DFT results

Within DFT (r2SCAN), Ar trapped at a vacancy of Ti in TiAlN2 in I41/amd (Ar next to 6 N and 7 Ti and 5 Al, one Al atom moved from its own site to a site of Ti) is found to have a Bader charge of Ar of -0.16 e and a Bader volume of Ar of 13.0 Å³.

Within DFT (r2SCAN), an additional Ar atom in a-Ti37Al27C36 (in one cell, at the highest saddle of the easiest endless path, with nearby atoms Ti 2.30, C 2.48, Al 2.56, Ti 2.63 Å away) (remark: a learned potential made the glass) is found to have a Bader charge of Ar of -0.20 e, a rough partial volume of Ar of 22.9 Å³ and a largest displacement of a host atom (one of Al) of 1.60 Å.

One Ar atom in amorphous GeO2 (at one cell's bottleneck, in a ring of 7 Ge and 7 O atoms, centred 2.11 Å from the nearest atom of the undisturbed glass, closest contact Ar to O 2.73 Å, at the transition state) was studied in r2SCAN+rVV10 (remark: a learned potential made the glass), where its Bader charge of Ar equals -0.01 e, its largest displacement of an atom of the glass equals 0.69 Å and its strain energy of the glass equals 0.47 eV.

Within DFT (r2SCAN), interstitial argon (Ar_i) in cubic Ir in No. 225 (lowest-energy site, Ar coordinated by 4 Ir) is found to have a Bader charge of Ar of -0.11 e and a Bader volume of Ar of 10.2 Å³.

Argon trapped by the aluminum vacancy in tetragonal TiAl3 in No. 139 (most stable Al vacancy site, Ar with 4 Ti and 8 Al neighbors) was studied in DFT (r2SCAN), where its Bader charge of Ar equals -0.32 e and its Bader volume of Ar equals 16.7 Å³.

Argon trapped by the cobalt vacancy in cubic CoAl in No. 221 (Ar with 8 Al and 6 Co neighbors) was studied in DFT (r2SCAN) (remark: run without spin, though r2SCAN would give the crystal moments), where its Bader charge of Ar equals -0.54 e and its Bader volume of Ar equals 14.6 Å³.